DFT results

crystal, symmetry, case, method, result
orthorhombic Y5Pd4Si6, Immm, "(011)-oriented surface, YSi-terminated, with Y beneath", DFT (r2SCAN), WF 2.57 eV
α-Al2O3, R-3c, C on Al's site next to Zn on Al's site, hybrid DFT (HSE06), metastable (4−/5−) transition level above the valence band 7.15 eV; metastable (4−/5−) transition level below the conduction band 0.95 eV